First-principles data

Calculations on Ti4V3N8 (#166) with r²SCAN yield a mean atomic volume of 9.6 A^3/atom.

Calculations on ZrTiO3 (#73) with r2SCAN+U yield a theoretical density of 5.00 g cm⁻³ and a signed distance to the hull of all other phases (positive above) of 66 meV/atom.